Task: estimate the HISS result for a substitutional Hf impurity at the Si site (HfSi) in β-silicon nitride [P6_3/m] (spin state with total moment 0 μB for defect charge 0 and 1 μB for defect charge -1) (remark: such values missed their lab check).
Answer: full width at half maximum of the emission band at 0 K for hole capture at charge -1 0.60 eV

Task: estimate the HISS result for Ge on Ga's site next to interstitial H in wurtzite GaN [P63mc] (net spin 1 μB at charge +1 and 0 μB at charge 0, in a metastable form at charge +1) (remark: one charge is never the lowest (negative U); the pair isn't bound at some charges; such values missed their lab check).
Answer: emission bandwidth at 0 K for electron capture by a center of charge +1 0.58 eV